Computed values

Hf(NEtMe)4 adsorbed on fluorinated bixbyite In2O3(111), with 3.4 bridging F per nm², undissociated, 0.56 molecules/nm² by RPBE-D3//r2SCAN+rVV10 (remark: not checked against measurements; a bond of the surface opens) -> adsorption energy, negative when adsorption is favourable -2.11 eV
HCHO adsorbed on CH2CHCH2-precovered Ru(0001) with 2.9 CH2CHCH2 per nm², periodic surface cell of 1.02 square nanometres by rev-vdW-DF2 (remark: this method missed its lab check on clean surfaces) -> surface binding energy of the adsorbate, Eb (negative if bound) -1.49 eV, change in adsorption energy relative to the clean surface (positive = weaker binding) -0.09 eV
aniline adsorbed on bare α-Al2O3(1-102), coverage 0.82 per nm², intact by rev-vdW-DF2//r2SCAN+rVV10 -> adsorption energy, negative when adsorption is favourable -1.77 eV
N2H4 on F-precovered Mo(321) (10.8 F/nm²), periodic surface cell of 1.11 square nanometres by optB88-vdW//rev-vdW-DF2 (remark: the same calculation in rev-vdW-DF2 missed its lab check on clean surfaces; the layer rearranges into a higher form than its reference, and a lower one may exist) -> surface binding energy of the adsorbate, Eb (negative if bound) -1.41 eV, change in adsorption energy relative to the clean surface (positive = weaker binding) 0.44 eV
iPrOH adsorbed on amorphous HfO2 with 6.7 F per nm², undissociated, 0.84 molecules/nm² by r2SCAN+rVV10 (remark: not checked against measurements; one small patch, and a learned potential made the glass; the surface is metastable, as it has a lower form; a bond of the surface opens) -> adsorption energy, negative when adsorption is favourable -1.66 eV
atomic I coadsorbed with a pre-existing CO adlayer (3.6 nm⁻²) on Si-terminated CoSi2(111), periodic surface cell of 1.12 square nanometres by rev-vdW-DF2 (remark: this method missed its lab check on clean surfaces) -> surface binding energy of the adsorbate, Eb (negative if bound) -2.29 eV, change in adsorption energy relative to the clean surface (positive = weaker binding) 0.23 eV
CH3 adsorbed on Al-terminated γ-TiAl(110) precovered with 15.3 Al per nm², periodic surface cell of 1.37 square nanometres by rev-vdW-DF2 (remark: this method missed its lab check on clean surfaces) -> surface binding energy of the adsorbate, Eb (negative if bound) -2.65 eV, change in adsorption energy relative to the clean surface (positive = weaker binding) -0.78 eV
Sc(N(CH3)2)3 adsorbed on Al/Sc-terminated Al3Sc(111) precovered with 10.3 Sc per nm², periodic surface cell of 2.03 square nanometres by RPBE//rev-vdW-DF2 (remark: the same calculation in rev-vdW-DF2 missed its lab check on clean surfaces) -> surface binding energy of the adsorbate, Eb (negative if bound) -3.11 eV, change in adsorption energy relative to the clean surface (positive = weaker binding) -2.37 eV